r²SCAN gives an O atom (bonded to 3 In; 2.82 Å from the defect) at an O vacancy (charge +2; the missing O was bonded to 3 In and 1 Zn; nearest metals In at 2.3 Å, Zn at 2.4 Å, In at 2.7 Å, In at 2.8 Å and In at 3.0 Å) in amorphous oxide of In and Zn in the atomic ratio 2:1 (remark: such values missed their lab check; a learned potential made the glass; includes a lasting rearrangement of the glass) a NQCC C_Q for ¹⁷O of 4.19 MHz and an asymmetry parameter η of the electric field gradient tensor of 0.26.
r²SCAN predicts that an O atom (neighbours Ga at 1.88 Å (which has 4 O), Zn at 1.95 Å (4 O), Zn at 1.99 Å (4 O), Zn at 2.24 Å (5 O); 2.49 Å from the defect) at an O vacancy with one H 2.4 Å away (charge -1; as H on metal; the missing O was bonded to 4 Zn; the metals nearest to the vacant site are Zn at 1.6 Å, Zn at 1.6 Å, Zn at 1.8 Å, Zn at 2.3 Å and Zn at 3.2 Å) in amorphous oxide of Ga and Zn in the atomic ratio 1:5 (remark: such values missed their lab check; a learned potential made the glass; the structure isn't a minimum in HSE06; it may ionize in a larger cell; metals trap two of the electrons, and in HSE06 such forms are almost never as stable as charge +1) has a NQCC C_Q for ¹⁷O of -3.37 MHz and an asymmetry parameter η of the electric field gradient tensor of 0.56.
HSE06 on r²SCAN geometries predicts that an O atom (bonded to 2 Ga; 2.81 Å from the defect) at interstitial H (charge -1; as H on metal; nearest metals Ga at 1.6 Å, Ga at 2.3 Å, Ga at 2.4 Å, Ga at 2.8 Å and Ga at 3.0 Å) in amorphous oxide of In and Ga in the atomic ratio 1:5 (remark: such values missed their lab check; a learned potential made the glass; usually not the lowest form at this charge) has a NQCC C_Q for ¹⁷O of -6.09 MHz.
r²SCAN predicts that an O atom (bonded to 2 In, 1 Ga and 1 Zn; 3.24 Å from the defect) at interstitial H (charge -1; as a hydroxyl; nearest metals Zn at 2.4 Å, Ga at 2.5 Å, Ga at 2.5 Å, Ga at 2.6 Å and Zn at 3.3 Å) in a-In–Ga–Zn–O with cation ratio In:Ga:Zn = 2:1:3 (remark: such values missed their lab check; a learned potential made the glass; metals trap two of the electrons, and in HSE06 such forms are almost never as stable as charge +1; includes a lasting rearrangement of the glass) has a NQCC C_Q for ¹⁷O of -4.29 MHz and an asymmetry parameter η of the electric field gradient tensor of 0.61.
r²SCAN predicts that an O atom (bonded to 1 In and 2 Ga at 1.88 to 2.13 Å) in a-In–Ga–Zn–O with cation ratio In:Ga:Zn = 2:3:1 (defect-free, quenched sample 5) (remark: such values missed their lab check; a learned potential made the glass) has a NQCC C_Q for ¹⁷O of 5.94 MHz and an asymmetry parameter η of the electric field gradient tensor of 0.26.
HSE06 on r²SCAN geometries predicts that an O atom (of a hydroxyl; neighbours In at 2.35 Å (which has 7 O), In at 2.43 Å (5 O), In at 2.46 Å (5 O); H at 0.969 Å; 0.97 Å from the defect) at interstitial H (charge -1; as a hydroxyl; nearest metals In at 2.6 Å, In at 2.7 Å, In at 2.8 Å, In at 2.8 Å and In at 2.9 Å) in amorphous In2O3 (remark: such values missed their lab check; a learned potential made the glass; metals trap two of the electrons, and in HSE06 such forms are almost never as stable as charge +1; includes a lasting rearrangement of the glass) has a NQCC C_Q for ¹⁷O of -6.70 MHz and an asymmetry parameter η of the electric field gradient tensor of 0.28.
HSE06 on r²SCAN geometries gives an O atom (bonded to 2 In, 1 Ga and 1 Zn at 1.98 to 2.24 Å) in a-In–Ga–Zn–O with cation ratio In:Ga:Zn = 1:3:2 (defect-free, quenched sample 6) (remark: such values missed their lab check; a learned potential made the glass) a NQCC C_Q for ¹⁷O of 3.33 MHz.
HSE06 on r²SCAN geometries gives an O atom (bonded to 3 Ga; 3.09 Å from the defect) at an O vacancy (charge 0; the missing O was bonded to 3 Ga; nearest metals Ga at 1.6 Å, Ga at 1.6 Å, Ga at 2.7 Å, Ga at 3.1 Å and Ga at 3.6 Å) in amorphous Ga2O3 (remark: such values missed their lab check; a learned potential made the glass) a NQCC C_Q for ¹⁷O of 5.22 MHz.
r²SCAN gives an O atom (bonded to 2 In and 2 Zn; 3.97 Å from the defect) at interstitial H (charge +1; as a hydroxyl; nearest metals Zn at 2.3 Å, Zn at 2.4 Å, Zn at 2.8 Å, Zn at 2.8 Å and Zn at 2.8 Å) in amorphous oxide of In and Zn in the atomic ratio 1:5 (remark: such values missed their lab check; a learned potential made the glass) a NQCC C_Q for ¹⁷O of -2.31 MHz and an asymmetry parameter η of the electric field gradient tensor of 0.47.
HSE06 on r²SCAN geometries gives an O atom (bonded to 2 In and 1 Ga; 3.49 Å from the defect) at an O vacancy (charge +2; the missing O was bonded to 1 In and 2 Ga; nearest metals In at 1.8 Å, Ga at 2.2 Å, Ga at 2.5 Å, In at 3.2 Å and Ga at 3.5 Å) in a-In–Ga–Zn–O with cation ratio In:Ga:Zn = 1:4:1 (remark: such values missed their lab check; a learned potential made the glass; includes a lasting rearrangement of the glass) a NQCC C_Q for ¹⁷O of 5.56 MHz.
r²SCAN gives an O atom (bonded to 1 In, 1 Ga and 2 Zn at 2.01 to 2.13 Å) in amorphous In-Ga-Zn oxide (In:Ga:Zn = 5:1:6) (defect-free, quenched sample 5) (remark: such values missed their lab check; a learned potential made the glass) a NQCC C_Q for ¹⁷O of -1.84 MHz and an asymmetry parameter η of the electric field gradient tensor of 0.37.
LAK on r²SCAN geometries predicts that an O atom (bonded to 2 In, 1 Ga and 1 Zn; 2.75 Å from the defect) at an O vacancy holding one H (charge -1; as H on metal; the missing O was bonded to 1 In and 2 Ga; nearest metals Ga at 1.9 Å, Ga at 2.0 Å, In at 2.3 Å, In at 3.0 Å and Zn at 3.5 Å) in a-In–Ga–Zn–O with cation ratio In:Ga:Zn = 2:1:1 (remark: such values missed their lab check; a learned potential made the glass; it may ionize in a larger cell; metals trap two of the electrons, and in HSE06 such forms are almost never as stable as charge +1) has a NQCC C_Q for ¹⁷O of -3.07 MHz.